1. otherwise clean Si(001)-2×1, strained by +1.5% in its plane, reaction SiH2Cl* → SiH2* + Cl* (decomposition of an adsorbed fragment; the group's Cl moves to a surface Si atom that is three or more bonds from its site, and its Si atom bonds to a surface Si atom that is two bonds from its site) at the two atoms of one dimer (Si-SiH2Cl and Si-Cl), 2.44 nm² cell: HSE06-D3(BJ)//r2SCAN+rVV10 (remark: r2SCAN+rVV10 missed its lab check on barriers; a state with two lone dangling bonds may have a lower, spin-polarized form; the reference surface relaxed to a lower form) activation barrier 0.69 eV, reverse barrier 1.18 eV
2. GaMe3 adsorbed on GaN(10-10), with one F on each top Ga and one H on each top N, molecular adsorption, coverage 1.01 nm⁻²: r2SCAN+rVV10 (remark: at best metastable, as a reacted form is lower in r2SCAN+rVV10) shortest bond from adsorbate Ga to surface F 2.29 Å, largest change in Ga-C bond length on adsorption 0.018 Å
3. alpha-quartz GeO2 (P3_121), substitutional yttrium on the germanium site, charge +1, spin 1, about C1 symmetry, nucleus: Ge with 4 O at 1.72 to 1.81 Å, 4.04 Å from the atom with the most spin: DD-PBE0 on HSE06 geometries (remark: a lower, rearranged state exists; the ground state is unsure; the isotropic part lacks core polarization) isotropic ⁷³Ge hyperfine coupling a 9.45 MHz, axial ⁷³Ge hyperfine coupling b (A∥ = a + 2b) 0.26 MHz
4. bixbyite In2O3 (Ia-3), fluorine interstitial next to substitutional gallium on the indium site, charge 0, spin 1/2, on the In site with 6 O at a mean 2.18 Å, about C1 symmetry, nucleus: In with 6 O at 2.13 to 2.24 Å, 3.47 Å from the atom with the most spin: PBEsol on HSE06 geometries quadrupole coupling eQVzz/h of ¹¹⁵In -110 MHz, net spin on the atom (in its Voronoi cell) -0.002 electrons